## 2H-SiC [P63mc], +3% biaxial strain in the (0001) plane, other dimensions held
PET-OMAD-S (machine-learned potential) results
energy relative to the unstrained cell: 33.06 meV/atom
mean in-plane stress, positive in tension: 15.93 GPa

## trigonal MnFeNi [P3m1], -2.25% uniaxial strain along [0001], other dimensions held
MEAM (force field) results
energy relative to the unstrained cell: 5.176 meV/atom
uniaxial stress, positive in tension: -6.446 GPa

## Ga5AlN6 [Cm], +2.4% biaxial strain in the (001) plane, other dimensions held
GFN1-xTB (tight binding) results
energy relative to the unstrained cell: 10.38 meV/atom
mean in-plane stress, positive in tension: 5.080 GPa

## Nb3Sn [Pm-3m], +1.2% shear strain between [001] and [110]
LDA results
density of states within about 0.2 eV of the Fermi level: 0.995 states/eV per atom

## orthorhombic GeSi2 [Imm2], at 2 GPa
GW (G0W0 from PBE) results
theoretical smallest direct gap: 1.532 eV

## CdHgCl4 [C2/m]
PET-MAD-S 1.6+D3(BJ) (machine-learned potential) results
shear modulus (Hill average): 8.47 GPa
Young's modulus (Hill average): 22.83 GPa
Poisson's ratio (Hill average): 0.347

## monoclinic ordered In0.5Al0.5N [Cm], +0.8% biaxial strain in the (001) plane
PBE results
mean electron mass: 0.17 m_e

## cubic PbTiO3 [Pm-3m], started as Pm-3m
r2SCAN0 results
theoretical band gap: 3.76 eV

## rhombohedral Ga2Al3P4As [R3m]
LDA results
remark: doubtful: it includes the strain energy of another functional's geometry
energy of formation: -0.49 eV/atom

## tetragonal Pb2SnTiO6 [I4mm]
PBEsol results
density: 8.698 g/cm³
mean distance to the nearest neighbour: 2.073 Å
lattice constant a: 5.653 Å
lattice constant c: 8.088 Å
mean distance from the Sn site to its 6 nearest neighbours: 2.063 Å

## CdI2-type SnSe2, +3.6% shear strain between [1-100] and [0001]
rev-vdW-DF2 results
energy relative to the unstrained cell: 0.944 meV/atom
shear stress: 0.304 GPa

## tetragonal ordered ZnS0.5Se0.5 [P-4m2]
CHGNet 0.3.0+D3(BJ) (machine-learned potential) results
remark: without LO-TO splitting
top optical phonon: 266 cm-1